HSE06 gives Sb$_{P}$ in GaP a sole stable charge state of 0.00 e.
DD-RSH-CAM gives Pb$_{Si}$ in zinc-blende SiC a sole stable charge state of 0.00 e.
r2SCAN+rVV10 with HSE06 band edges predicts that Ru$_{Sn}$ in α-SnO [P4/nmm, #129] (remark: a further charge may be stable; this method missed its lab check) has a sole stable charge state of 0.00 e.
HSE06 gives Se on S's site in 2H-MoS2 [P63/mmc] a sole stable charge state of 0.00 e.